DFT results

According to WC, WC (P63/mmc) (remark: doubtful: it includes the strain energy of another functional's geometry) has a total energy with respect to the WC structure type of 205.3 meV per atom.